Calculated properties

| formula | space group | system | theory | remark | result | experimental value |
|---|---|---|---|---|---|---|
| PtS | P42/mmc | -0.5% uniaxial strain along [100] | BEEF-vdW | - | E_strained − E_unstrained 0.235 meV atom⁻¹; uniaxial normal stress (compression negative) -0.724 GPa | - |
| Fr₂NaGaF₆ | No. 225 | - | LDA+SOC | - | hole conductivity effective mass (directional harmonic mean) 1.725 m_0; modulus of rigidity (Hill average) 19.10 GPa; Hill-averaged Young's modulus 50.79 GPa; second-order elastic constant C11 64.36 GPa; second-order elastic constant C12 42.32 GPa | - |
| Na₂LaO₆I | No. 148 | +1% biaxial strain parallel to (112̄0) | r²SCAN | - | lattice constant c 14.24 Å; mass density 4.835 g cm⁻³; average distance from each atom to its closest neighbor 2.034 Å; minimum first-shell coordination distance d_min of La 2.386 Å; distance from lanthanum to the furthest atom in its first coordination sphere 2.410 Å; strain component in the direction normal to (112̄0) -0.733 % | - |
| YScAlN₃ | No. 156 | - | r²SCAN | - | lattice parameter a 3.194 Å; lattice constant c 7.759 Å; mass density 4.915 g cm⁻³; average distance from each atom to its closest neighbor 2.221 Å; minimum first-shell coordination distance d_min of N 2.150 Å; distance from nitrogen to the furthest atom in its first coordination sphere 2.355 Å | - |
| CuCdZnO₃ | No. 164 | - | SevenNet-l3i5 (machine-learned potential) | - | min. optical phonon freq. at Γ (imag. as negative) -127.9 cm⁻¹ | - |
| zinc telluride | No. 181 | - | LDA | - | calculated bandgap energy 0.54 eV | ZnTe (F-43m): band gap 2.26 eV (bulk) |
| H5NBr2 | Imm2 | at 4 GPa | DD-r²SCANH | doubtful: the step to a band edge, which was taken from another method's bands, may not hold here | calculated bandgap energy 7.56 eV | - |
| Ba₂P | No. 225 | - | GGA-PBEsol | - | compression modulus 33 GPa | - |
| Mg3V2O8 | Cmce | +0.5% biaxial strain in the (001) plane | r²SCAN | - | average volume per atom 11.1 Å³/atom | - |
| chalcopyrite cadmium tin arsenide | - | - | SCAN+rVV10 | - | E_form -0.12 eV/atom | formation enthalpy -60.7 kJ/mol |
| LiSbS₂ | No. 62 | - | rVV10 | without LO-TO splitting | highest Γ-point phonon frequency 425 cm⁻¹ | - |
| trigonal LN | - | +1% biaxial strain parallel to (0001) | r²SCAN | - | min. optical phonon freq. at Γ (imag. as negative) 150.9 cm⁻¹; relative permittivity εr (electronic contribution, averaged over directions) 4.879; mean long-wavelength refractive index 2.209; birefringence (ne − no) -0.073 | unstrained LiNbO3 (R3c): electronic permittivity 4.5 (single crystal, at 1060 nm, square of refractive index at 1.06 um), refractive index 2.23, size of the birefringence 0.09 (single crystal, at 589 nm) |